DFT results

glassy InGaZnO4, H atom (neighbours Zn at 1.61 Å (which has 4 O), Zn at 1.77 Å (4 O); nearest O at 2.41 and 2.44 Å) at interstitial H (charge -1; as H on metal; nearest metals Zn at 1.6 Å, Zn at 1.8 Å, In at 2.7 Å, In at 2.7 Å and Zn at 3.2 Å) by HSE06 on r2SCAN geometries (remark: such values missed their lab check, which had only other elements; a learned potential made the glass; usually not the lowest form at this charge; includes a lasting rearrangement of the glass) -> ²H quadrupole coupling constant C_Q 0.065 MHz, η (EFG) 0.33